## B1 In4 N3 Ti8 (P$\bar{3}$m1)
r2SCAN+rVV10, from the Fermi surface results
average Drude plasma frequency: 2.73 eV

## P1 Te2 Zr2 (R$\bar{3}$m)
r2SCAN+rVV10, from the Fermi surface results
average Drude plasma frequency: 3.64 eV

## NiPdAs4 (P21/c)
r2SCAN+rVV10, from the Fermi surface results
average Drude plasma frequency: 2.20 eV

## SnNbS$_2$ (tin niobium sulfide) (P6$_3$/mmc)
r2SCAN, from the Fermi surface results
average Drude plasma frequency: 4.25 eV

## RhGa3 (P42/mnm)
r2SCAN, from the Fermi surface results
average Drude plasma frequency: 1.80 eV

## LaPtCd (P-62m)
r2SCAN, from the Fermi surface results
average Drude plasma frequency: 3.49 eV

## Y$_7$Mg$_3$Ru$_4$Cl$_2$ (yttrium magnesium ruthenium chloride) (P4mm)
r2SCAN+rVV10, from the Fermi surface results
average Drude plasma frequency: 2.67 eV

## PaB$_{12}$ (protactinium boride) (Fm$\bar{3}$m)
r2SCAN, from the Fermi surface results
average Drude plasma frequency: 4.21 eV

## HfTaTe (hafnium tantalum telluride) (P4/nmm)
r2SCAN+rVV10, from the Fermi surface results
average Drude plasma frequency: 3.10 eV

## BiPd2Te3 (P3m1)
r2SCAN+rVV10, from the Fermi surface results
average Drude plasma frequency: 4.77 eV

## CaSc$_3$O$_4$ (calcium scandium oxide) (Pm$\bar{3}$m)
r2SCAN, from the Fermi surface results
average Drude plasma frequency: 6.19 eV

## Ba$_3$Pd$_2$Bi$_2$S (barium palladium bismuth sulfide) (R$\bar{3}$m)
r2SCAN, from the Fermi surface results
average Drude plasma frequency: 3.42 eV